Computed values

compound; space group; case; method; remark; result
HfV2As; Cmcm; -; GGA-PBEsol; -; average volume per atom 16 A^3/atom
CrAs₂; P6₃/mmc; -; GGA-PBEsol; -; "reflectance (589 nm) 49.46 %; RI at 589 nm 4.822; 589 nm extinction coefficient 2.065; RI at 193 nm 1.056; 193 nm extinction coefficient 2.617"
SmInTe₂; R3̄m; -; GGA-PBEsol; -; average volume per atom 32 A^3/atom
Ti₄CN; I4̄m2; 1 + 1 superlattice; r²SCAN+rVV10; -; average DOS within approximately ±0.4 eV of the Fermi level 0.530 states/eV per atom
Mo3W3Si2; R-3; 2 + 2 superlattice; GGA-PBEsol; -; Debye temperature derived from elastic moduli 457.3 K
Li₄CaPbP₂H₂; C2/m; 2 + 2 superlattice; r²SCAN-L; doubtful: it includes the strain energy of another functional's geometry; E_form -0.6 eV/atom
CoCu₂; Cmcm; -; EAM (force field); -; average volume per atom 12 A^3/atom
Ca2AgN; Cmcm; -; SG4; -; average volume per atom 20 A^3/atom
Mn4BC; P4/mcc; 1 + 1 superlattice; PET-OMat-S (machine-learned potential); -; "isotropic shear modulus μ (Hill approximation) 101.2 GPa; E_VRH 267.3 GPa; VRH Poisson's ratio 0.320; longitudinal sound velocity vl (polycrystalline) 7.044 km/s; transverse wave speed cT in a polycrystalline solid 3.623 km/s; Debye temperature derived from elastic moduli 587.2 K"
TaMoMnGe; F4̄3m; -; RPA@PBEsol; doubtful: it includes the strain energy of another functional's geometry; E_form -0.1 eV/atom
BaSrMgZnSi2; Pmm2; 1 + 1 superlattice; r2SCAN meta-GGA; -; E_form -0.4 eV/atom
Ti2Fe2Ir2AlGa; P-4m2; 2 + 2 superlattice; HSE06 hybrid DFT; -; E_form -0.7 eV/atom